Al3BAs3Sb (Amm2), -3% strain along the [001] axis, no transverse cell relaxation by DFT-PBEsol -> energy relative to the unstrained cell 7.480 meV/atom, uniaxial stress, positive in tension -3.665 GPa
Hg2Cd2MgS5 (C2/m) by PET-OMAD-S (machine-learned potential) -> shear modulus (Hill average) 30.16 GPa, Young's modulus (Hill average) 79.50 GPa, Poisson's ratio (Hill average) 0.318, longitudinal speed of sound in a polycrystal 4.051 km/s, transverse speed of sound in a polycrystal 2.094 km/s, elastic Debye temperature 259.0 K
KVS2 (R3m) by PET-OMat-S (machine-learned potential) -> elastic constant C44 28.78 GPa, Poisson's ratio (Hill average) 0.385
Si2GeC3 (Cm) by DFT-PBEsol -> volume 11 Å³/atom
U3O8 (P-62m) by BEEF-vdW (remark: doubtful: it includes the strain energy of another functional's geometry) -> energy relative to the Cmmm structure -3.86 meV/atom
Co4CuAg (P4/mmm) by WC -> net magnetic moment 1.1 μB/atom
Zr4Ni4LiAg (P4/m) by DFT-PBEsol -> density of states within about 0.4 eV of the Fermi level 0.758 states/eV per atom
Au3PO4 (P-43m) by DFT-r2SCAN -> volume 15 Å³/atom
hexagonal zinc indium sulfide (P-3m1) by MGGAC (remark: doubtful) -> hole mass (harmonic mean over directions) 0.613 m_e
PtRu9 (P-6m2) by DFT (LDA) -> density of states within about 0.2 eV of the Fermi level 0.855 states/eV per atom
NaBa3Ta2O9 (P-3m1) by MACE-MPA-0 (machine-learned potential) -> lowest optical phonon at the zone centre (negative if imaginary) 53.10 cm⁻¹
ZnCuSn2O6 (R3) by DFT (LDA) (remark: doubtful: it includes the strain energy of another functional's geometry) -> formation energy -1.5 eV/atom